Computed values

[r2SCAN+rVV10] hydrogenated silicon-rich silicon nitride (SRN, a-SiN:H, H atomic fraction 13%) represented by Si52N56H16, reaction Si-Si + H2 → Si-H + H-Si of one molecule with one Si-Si bond, at one 2.37 Å bond picked for a low product, with the attacked Si bonded to 3 N and 1 Si, and the leaving Si to 3 N and 1 Si at angles of 98°, 98° and 117° to the bond, with the molecule beside it, before it reacts (remark: the glass is a bond-switching model): internuclear distance r(Si–Si), attacked atom to leaving atom = 2.37 Å, d(Si–H) between the attacked atom and the attacking atom from the molecule = 5.56 Å, distance d(H–H) between the molecule's attacking atom and the atom being transferred = 0.75 Å, leaving Si–transferred H separation = 3.69 Å
[r2SCAN+rVV10] a-SiOₓ (x = 1.75, Si40O70 model), reaction Si-Si + HCl → Si-Cl + H-Si of one molecule with one Si-Si bond, product, at a typical 2.34 Å Si–Si bond, attacked Si bonded to 3 O and 1 Si, leaving Si to 3 O and 1 Si at 102°, 115° and 120° to the bond (remark: the glass is a bond-switching model): internuclear distance r(Si–Si), attacked atom to leaving atom = 3.66 Å, distance between the attacked Si and the Cl of the molecule = 2.04 Å, separation between the incoming molecule's Cl and the transferred H = 2.80 Å, leaving Si–transferred H separation = 1.45 Å